DFT results

compound, symmetry, system, theory, remark, surface energy [J/m2]
paralaurionite (lead hydroxychloride), -, (10-1)-oriented surface, r2SCAN+rVV10, -, 0.3
Yb2OsIr, Fm-3m, (110) surface, r2SCAN+rVV10, -, 2.0
(001)-oriented orthorhombic Ba₂AgGe surface, #59, -, PBE, -, 0.2
PdCd, P4/mmm, (110) surface, PBE, -, 1.0
Ac3Th6C7, P-3m1, (0001) surface, r2SCAN+rVV10, -, 0.6
(02-21)-oriented rhombohedral Hf₂IrAl₃ surface, #166, -, r2SCAN, -, 2.0
(01-13)-oriented trigonal ThCu₂P₂ surface, #164, -, r2SCAN, -, 0.8
(201)-oriented monoclinic mercury(II) metavanadate surface, #12, -, r2SCAN+rVV10, -, 0.5
YCo3B2, P6/mmm, (10-10) surface, r2SCAN, -, 2.6
(100)-oriented cubic IrBe surface, #221, -, r2SCAN, -, 2.6
Nd2AuSi3, Imm2, (100) surface, r2SCAN, -, 1.2
(130)-oriented beta-ZrNiH surface, #63, no spin, r2SCAN, -, 1.6
(112)-oriented tetragonal LaPtSi surface, #109, -, r2SCAN, -, 1.1
AgAlGeSe4, I-4, (101) surface, r2SCAN+rVV10, may be polar, 0.7
Th3SnB, Pm-3m, (100) surface, r2SCAN+rVV10, -, 1.1
(211)-oriented rock-salt vanadium monohydride surface, -, -, r2SCAN, -, 2.1